First-principles data

| compound | space group | case | method | remark | result | expt. |
|---|---|---|---|---|---|---|
| TiTaSi4 | Amm2, no. 38 | (0 1 0) surface plane, film thickness 5.3 Å | PBEsol | - | mean distance to the nearest neighbour 2.485 Å; distance between the film's outermost nuclei 3.820 Å; shortest distance between two atoms 2.387 Å | - |
| GeSi3 | R3m, no. 160 | In incorporated on the Si sublattice (next to 3 Ge and 1 Si), +1.5% (0001) biaxial strain ({111} of the parent cubic lattice), 1 out of 21 replaced | mBJ | - | calculated gap between filled and empty levels 0.000 eV | - |
| Nb5CN4 | I4/m | (110) surface, 4.9 Å film | r2SCAN | - | work function 3.36 eV | - |
| C14 Be2V | P63/mmc | (10-10) surface, 7.5 Å film | PBE | - | density of states within about 0.2 eV of the Fermi level 0.641 states/eV per atom | - |
| Ir3Pt | P63/mmc, no. 194 | - | r2SCAN | - | density of states within about 0.2 eV of the Fermi level 1.494 states/eV per atom | - |
| Ga4Se3S | P3m1, no. 156 | Ge incorporated on the Ga sublattice (site 3 of 4), -2.4% biaxial strain in the (0001) plane, 1/16 doping | PBE+D3(BJ) | - | lattice constant a 3.639 Å; lattice constant c 16.05 Å; mean distance from the doped site to its 4 nearest neighbours 2.518 Å; change in volume per atom 0.133 % | - |
| Pt2Ni2Cd3Sn3 | Pm, no. 6 | - | PBE | - | density of states within about 0.4 eV of the Fermi level 0.349 states/eV per atom | - |
| MnZnS2 | P4/mmm | - | LDA | - | volume 14.9 Å³ per atom | - |
| defect chalcopyrite zinc thiogallate | - | - | PBE | - | lattice constant a 5.374 Å; lattice constant c 10.51 Å | a = 5.274, c = 10.44 Å (defect chalcopyrite, 298 K, structure uncertain) |
| Ir5CoAl6 | Cmmm, no. 65 | (0 1 0) surface plane, film thickness 6.4 Å | PBE | - | net moment 0.09 μB per atom | - |
| ScIn2GaN4 | R-3m, no. 166 | (11-20) surface plane, film thickness 8.0 Å | PBEsol | - | work function 4.38 eV | - |
| YNb6Sn6 | P6/mmm, no. 191 | Al incorporated on the Sn sublattice (site 2 of 3), Al doping level: 4.17% | PBE | - | density of states within about 0.4 eV of the Fermi level 0.452 states/eV per atom | - |
| TiNbO4 | Cmmm | (010) surface, 6.7 Å film | LDA | - | density of states within about 0.2 eV of the Fermi level 0.666 states/eV per atom | - |
| C3Si5 | R3m, no. 160 | (11-20) surface plane, film thickness 6.4 Å | PBE | - | density of states within about 0.2 eV of the Fermi level 0.230 states/eV per atom | - |
| Hf2SiGeO8 | Immm, no. 71 | - | PBEsol | - | energy of formation -2.76 eV per atom | - |
| PbBr2 | Pnma | sheet, 3 layers | LDA | doubtful | hole mass (harmonic mean over directions) 1.183 m_e | - |